TaTi2C3 [P-3m1, #164], phosphorus atom occupying a carbon lattice site (next to 3 Ta and 3 Ti), 1/12 substitution by vdW-DF (remark: doubtful: it includes the strain energy of another functional's geometry) => substitution energy 1.8 eV
ordered Ga0.125Al0.875P0.875As0.125 [Cm, #8], germanium atom occupying an aluminum lattice site (site 1 of 7), 1/14 substitution by r²SCAN => substitution energy 2.2 eV
YInAl4N6 [Cm], Ge substituting for Al (site 1 of 2), 1 in 12 by PET-OMAD-S (machine-learned potential) => substitution energy 2.2 eV
SnGaF5 [C2/c], Au substituting for Sn, 1 in 4 by HSE (remark: doubtful: it includes the strain energy of another functional's geometry) => substitution energy 4.8 eV
U3Cu4Ge4 [C2/m, #12], lead atom occupying a germanium lattice site (6-fold site), 1/12 substitution by GGA-PBEsol => substitution energy 1.3 eV
Hf3Te2 [I4/mmm, #139], copper atom occupying a hafnium lattice site (13-fold site), 1/15 substitution by r²SCAN (remark: doubtful: it includes the strain energy of another functional's geometry) => substitution energy 1.6 eV
V4CrMn3 [P4/mmm, #123], niobium atom occupying a chromium lattice site, 1/4 substitution by SevenNet-l3i5 (machine-learned potential) => substitution energy 1.2 eV
Ba2CoReO6 [Fm-3m, #225], iron atom occupying a cobalt lattice site, 1/4 substitution by r²SCAN (remark: not the ground state; doubtful) => substitution energy -0.6 eV
omega-phase titanium, substitutional lead atom (14-fold site), 1/36 substitution by r²SCAN => substitution energy 0.0 eV
ZrSn4S7Se3 [P3m1, #156], arsenic atom occupying a selenium lattice site (site 1 of 3), 1/9 substitution by r2SCAN+D3(BJ) => substitution energy 1.8 eV
AuAg5 [P-62m], Pd substituting for Ag (next to 9 Ag and 3 Au), 1 in 30 by GGA-PBEsol (remark: doubtful) => substitution energy -0.3 eV
BaCuSi2P3 [P21/m, #11], lead atom occupying a silicon lattice site, 1/8 substitution by PET-OMAD-S (machine-learned potential) => substitution energy 1.7 eV
copper (Cu) [C2/m, #12], substitutional iron atom (site 1 of 2), 1/27 substitution by HSE (remark: doubtful: it includes the strain energy of another functional's geometry) => substitution energy 0.6 eV
Zr3S2Se4 [P3m1], N substituting for Se (site 4 of 4), 1 in 16 by r2SCAN+rVV10 => substitution energy 1.5 eV
Ti2ZnSb3 [P-4m2, #115], gold atom occupying a zinc lattice site, 1/4 substitution by r²SCAN => substitution energy 0.1 eV
La3CuSiSe7 [P63, #173], bismuth atom occupying a selenium lattice site (site 2 of 3), 1/14 substitution by mBEEF (remark: doubtful: it includes the strain energy of another functional's geometry) => substitution energy 3.4 eV